## RuSi (space group No. 221), lanthanum diffusing by the vacancy mechanism, replacing silicon, with a silicon-site vacancy as its partner
PBEsol on r2SCAN geometries results
remark: the same calculation in r2SCAN missed its lab check
extrinsic diffusion activation energy (fixed vacancy concentration): 1.58 eV

## AlRh (space group No. 221), scandium diffusing by the vacancy mechanism, replacing rhodium, with a rhodium-site vacancy as its partner
PBEsol on r2SCAN geometries results
remark: the same calculation in r2SCAN missed its lab check; may not be converged with the cell's size; an upper bound
extrinsic diffusion activation energy (fixed vacancy concentration): 3.49 eV

## Ti5Si3 (space group P63/mcm), Ca migration by the vacancy mechanism, on Ti's site, paired with a vacancy of Ti
PBEsol on r2SCAN geometries results
remark: the same calculation in r2SCAN missed its lab check; an upper bound
extrinsic diffusion activation energy (fixed vacancy concentration): 2.67 eV

## Al3Ni2 (space group No. 164), magnesium diffusing by the vacancy mechanism, replacing aluminum, with an aluminum-site vacancy as its partner
r2SCAN results
remark: this method missed its lab check; an upper bound
extrinsic diffusion activation energy (fixed vacancy concentration): 0.76 eV

## AlSc (space group No. 221), vanadium diffusing by the vacancy mechanism, replacing scandium, with a scandium-site vacancy as its partner
RPBE on r2SCAN geometries results
remark: the same calculation in r2SCAN missed its lab check; the whole cell distorts, so it may depend on the cell's size; an upper bound
extrinsic diffusion activation energy (fixed vacancy concentration): 1.17 eV

## Ni3Si (space group No. 221), silver diffusing by the vacancy mechanism, replacing nickel, with a nickel-site vacancy as its partner
PBEsol on r2SCAN geometries results
remark: the same calculation in r2SCAN missed its lab check; an upper bound
extrinsic diffusion activation energy (fixed vacancy concentration): 0.92 eV

## TiSi2 (space group No. 63), ruthenium diffusing by the vacancy mechanism, Ti-site substitution plus Ti vacancy, a < c < b cell convention
r2SCAN results
remark: this method missed its lab check; an upper bound
extrinsic diffusion activation energy (fixed vacancy concentration): 4.24 eV

## Pd2Si (space group No. 189), hafnium diffusing by the vacancy mechanism, replacing palladium, with a palladium-site vacancy as its partner
optB86b-vdW on r2SCAN geometries results
remark: the same calculation in r2SCAN missed its lab check; the whole cell distorts, so it may depend on the cell's size
extrinsic diffusion activation energy (fixed vacancy concentration): 1.30 eV

## AlNi (space group No. 221), yttrium diffusing by the vacancy mechanism, from substitutional Y on the Ni sublattice plus an Ni vacancy, the most stable pair having Y on an Al site
r2SCAN results
remark: this method missed its lab check; may not be converged with the cell's size; an upper bound
extrinsic diffusion activation energy (fixed vacancy concentration): 2.17 eV

## AlRu (space group No. 221), chromium diffusing by the vacancy mechanism, replacing ruthenium, with a ruthenium-site vacancy as its partner
PBEsol on r2SCAN geometries results
remark: the same calculation in r2SCAN missed its lab check; an upper bound
extrinsic diffusion activation energy (fixed vacancy concentration): 2.24 eV

## ZrC (space group No. 225), palladium diffusing by the vacancy mechanism, replacing carbon, with a carbon-site vacancy as its partner
PBEsol on r2SCAN geometries results
remark: the same calculation in r2SCAN missed its lab check
extrinsic diffusion activation energy (fixed vacancy concentration): 2.86 eV

## AlTi2N (space group No. 194), osmium diffusing by the vacancy mechanism, replacing aluminum, with an aluminum-site vacancy as its partner
RPBE on r2SCAN geometries results
remark: the same calculation in r2SCAN missed its lab check
extrinsic diffusion activation energy (fixed vacancy concentration): 0.91 eV

## HfC (space group No. 225), tin diffusing by the vacancy mechanism, replacing hafnium, with a hafnium-site vacancy as its partner
r2SCAN results
remark: this method missed its lab check; a lower resting form isn't counted; a lower path may be missing
extrinsic diffusion activation energy (fixed vacancy concentration): 4.18 eV

## VN (space group P-6m2), Ta migration by the vacancy mechanism, on V's site, paired with a vacancy of V
optB86b-vdW on r2SCAN geometries results
remark: the same calculation in r2SCAN missed its lab check
extrinsic diffusion activation energy (fixed vacancy concentration): 2.55 eV

## RhSi (space group No. 62), magnesium diffusing by the vacancy mechanism, at a Si lattice site with a paired Si vacancy, cell axes ordered b < a < c
r2SCAN results
remark: this method missed its lab check
extrinsic diffusion activation energy (fixed vacancy concentration): 0.76 eV

## NbC (space group No. 225), germanium diffusing by the vacancy mechanism, replacing carbon, with a carbon-site vacancy as its partner
optB86b-vdW on r2SCAN geometries results
remark: the same calculation in r2SCAN missed its lab check
extrinsic diffusion activation energy (fixed vacancy concentration): 3.26 eV